We ran PBEsol on GaHfNi (space group No. 107) and found that its lowest ω_opt(Γ) (< 0 if imaginary) is 124.7 1/cm, its basal-plane resistivity due to electron-phonon scattering at 300 K is 43.37 μΩ cm, its phonon-limited electrical resistivity ρ_c at 300 K is 51.28 μΩ cm, its λ is 0.996 and its electron mean free path at 300 K is 2.341 nm. We ran r2SCAN on double perovskite La2NaO6Ta and found that its lowest ω_opt(Γ) (< 0 if imaginary) is 62.59 1/cm. When wolframite-type nickel tungstate (-2% equibiaxial strain in (001)) is calculated with PBEsol (remark: not the ground state), the lowest ω_opt(Γ) (< 0 if imaginary) is 98.87 1/cm. When Sn3TeS2Se3 (space group P3m1) (on the lattice of Pt3TeS2Se3) is calculated with r2SCAN+D3(BJ), the lowest ω_opt(Γ) (< 0 if imaginary) is 43.89 1/cm. When CoF6Fr (space group No. 148) is calculated with PBEsol, the lowest ω_opt(Γ) (< 0 if imaginary) is 41.69 1/cm. We ran r2SCAN on Ca3GaZn2 (space group No. 123) (-1% equibiaxial strain in (100)) and found that its lowest ω_opt(Γ) (< 0 if imaginary) is 86.48 1/cm. We ran rVV10 on AlGaS2Se (space group No. 8) and found that its lowest ω_opt(Γ) (< 0 if imaginary) is 87.74 1/cm. When ThOsH6 (space group R-3m) (at 6 GPa) is calculated with HSE06, the lowest ω_opt(Γ) (< 0 if imaginary) is 78.58 1/cm. When In4P3Sb (space group R3m) is calculated with PET-MAD-S 1.6 (machine-learned potential), the lowest ω_opt(Γ) (< 0 if imaginary) is 35.07 1/cm. We ran HISS on V2Mn (space group I4/mmm) (-1% biaxial strain in the (110) plane) and found that its lowest ω_opt(Γ) (< 0 if imaginary) is 269.2 1/cm. We ran HSE06 on NbCo2Cu (space group Fm-3m) (+1.5% biaxial strain in the (001) plane, other dimensions held) and found that its lowest ω_opt(Γ) (< 0 if imaginary) is 196.3 1/cm. We ran MACE-MPA-0 (machine-learned potential) on TeZr3 (space group No. 123) and found that its lowest ω_opt(Γ) (< 0 if imaginary) is -128.8 1/cm. We ran MACE-MPA-0 (machine-learned potential) on In2Ga3As3Sb2 (space group R3m) and found that its lowest ω_opt(Γ) (< 0 if imaginary) is 29.05 1/cm. We ran r2SCAN on HfP2Ru2 (space group No. 139) and found that its lowest ω_opt(Γ) (< 0 if imaginary) is 76.52 1/cm. We ran PBEsol on AgBa2LiP2 (space group No. 187) and found that its lowest ω_opt(Γ) (< 0 if imaginary) is 67.65 1/cm. When InRb2Sr (space group No. 123) is calculated with PBEsol, the lowest ω_opt(Γ) (< 0 if imaginary) is 33.10 1/cm. When rhombohedral nickel carbide (+1% equibiaxial strain in (10-10)) is calculated with PET-OMAD-S (machine-learned potential), the lowest ω_opt(Γ) (< 0 if imaginary) is 136.1 1/cm. When H6IrLa (space group No. 166) (+2.4% equibiaxial strain in (11-20)) is calculated with PBEsol, the lowest ω_opt(Γ) (< 0 if imaginary) is 62.55 1/cm, the average high-frequency dielectric constant is 7.180 and the mean long-wavelength refractive index is 2.680. When Cl6CsInK2 (space group No. 146) (+2% equibiaxial strain in (0001)) is calculated with r2SCAN, the lowest ω_opt(Γ) (< 0 if imaginary) is 39.62 1/cm, the average high-frequency dielectric constant is 2.389, the mean long-wavelength refractive index is 1.546 and the optical anisotropy Δn (n_e − n_o) is -0.009. When yttrium oxytelluride (Y2O2Te) (space group No. 164) is calculated with MACE-MPA-0 (machine-learned potential), the lowest ω_opt(Γ) (< 0 if imaginary) is 90.70 1/cm. We ran r2SCAN+D3(BJ)-ATM on AuLa2LiO2Se2 (space group No. 115) (+0.8% equibiaxial strain in (001)) and found that its lowest ω_opt(Γ) (< 0 if imaginary) is 21.95 1/cm, its average high-frequency dielectric constant is 6.865 and its mean long-wavelength refractive index is 2.620. When Ti6Cd2Cu (space group Fmmm) (+2.25% uniaxial strain along [010]) is calculated with PET-MAD-S 1.6 (machine-learned potential), the lowest ω_opt(Γ) (< 0 if imaginary) is 82.16 1/cm. We ran SevenNet-0 (machine-learned potential) on Zr3Ti3SiAs2 (space group P-62m) and found that its lowest ω_opt(Γ) (< 0 if imaginary) is 106.5 1/cm. We ran PBEsol on K2Li4PSb (space group No. 25) and found that its lowest ω_opt(Γ) (< 0 if imaginary) is 62.82 1/cm. We ran BLYP on hexagonal close-packed lutetium (+3% equibiaxial strain in (11-20)) and found that its lowest ω_opt(Γ) (< 0 if imaginary) is 62.35 1/cm. We ran PET-MAD-S 1.6 (machine-learned potential) on S2SeTeZn4 (space group No. 82) and found that its lowest ω_opt(Γ) (< 0 if imaginary) is 75.73 1/cm, its mean phonon thermal conductivity κ_ph at a temperature of 300 K is 14.53 W m-1 K-1, its κ_L (⊥ c, 300 K) is 14.53 W m-1 K-1, its lattice thermal conductivity κ_L along c at 300 K is 14.55 W m-1 K-1 and its lattice thermal conductivity (κ_xx + κ_yy + κ_zz)/3 at 300 K with one isotope per element is 15.51 W m-1 K-1. We ran r2SCAN on stannite Cu2GeHgS4 (space group No. 121) (+0.5% equibiaxial strain in (110)) and found that its lowest ω_opt(Γ) (< 0 if imaginary) is 44.19 1/cm. We ran PBEsol on Ge3Si3C2 (space group Pmm2) (at 1.5 GPa) and found that its lowest ω_opt(Γ) (< 0 if imaginary) is 79.39 1/cm. We ran HSE06 on GaSiSb (space group P-3m1) (on the lattice of GaGeSb) and found that its lowest ω_opt(Γ) (< 0 if imaginary) is 47.55 1/cm. When CdMgS2 (space group No. 122) is calculated with r2SCAN, the lowest ω_opt(Γ) (< 0 if imaginary) is 67.61 1/cm, the average high-frequency dielectric constant is 4.499, the mean long-wavelength refractive index is 2.121 and the optical anisotropy Δn (n_e − n_o) is -0.001. When GaMnPtRh (space group No. 216) (cell parameters taken from MnRhPtAl) is calculated with PET-OMat-S (machine-learned potential), the lowest ω_opt(Γ) (< 0 if imaginary) is 128.8 1/cm. We ran PET-OMAD-S (machine-learned potential) on NbTa2W3 (space group Cmm2) and found that its lowest ω_opt(Γ) (< 0 if imaginary) is 47.20 1/cm.